First-principles data

1. Pt diffusion along the coincidence interface of Cu(111) with Ta-terminated WC-type TaN(0001), matched at 4:3 surface cells, rotated by 30°, TaN strained by -0.6% and -0.6%: GGA-PBEsol (remark: the same calculation in r2SCAN missed its lab check; an idealized interface) energy of the substitutional Pt above the most stable state of Pt there 0.00 eV, energy of the pair of substitutional Pt and a vacancy on Cu sites above the most stable state of Pt there 0.58 eV